DFT results

[r²SCAN molecular dynamics] clean TiN(100) after replacing N with 2 O at 2.8 nm⁻², recoil ejection of O from the surface, kick along the outward normal to the O atom, which has 1 O-Ti bond to the surface and is outermost, 0.71 nm² cell at 0 K, one trajectory after a recoil of 8.519 eV: magnetisation integrated within the O's atomic spheres at t = 5.66 fs = 0.00 μ_B, magnetisation integrated within the O's atomic spheres at t = 12.96 fs = 0.93 μ_B, magnetisation integrated within the O's atomic spheres at t = 20.58 fs = 1.06 μ_B, magnetisation integrated within the O's atomic spheres at t = 31.89 fs = 1.18 μ_B, magnetisation integrated within the O's atomic spheres at t = 45.88 fs = 1.23 μ_B, magnetisation integrated within the O's atomic spheres at t = 59.19 fs = 1.27 μ_B